Calculated properties

Compound  Symmetry  Theory  Bulk modulus [GPa]
MgZn3Ge2Si2N8  P1  PET-OMat-S (machine-learned potential)  171